Computed values

[r2SCAN] Mn3CoAl4 in P4/mmm, (100) surface, top layer Mn3Co, then 4 Al and, on the other side, top layer 4 Al, then Mn3Co: γ_avg = 2.06 J/m², isotropic part of the mean tensile surface stress = 1.4 N/m